First-principles data

compound  space group  system  functional  work function [eV]
tetragonal TcCs2Br4I2(100) surface  I4/mmm  thickness t = 3.9 Å  rev-vdW-DF2  5.3